Simulation summary

crystal	space group	system	method	EA [eV]	experiment
SnPtSe4	-	two-dimensional crystal	WC	4.60	-
t-HfO2 (100) surface	-	7.1 Å film	revPBE	1.72	HfO2 (phase not stated): electron affinity 2.5 eV
BiInBr6	-	sheet, under +2.4% of biaxial strain in its plane	GGA-PBEsol	4.24	-
trigonal MgCd2Te3 (11-20) surface	#156	9.3 Å film	r²SCAN	3.61	-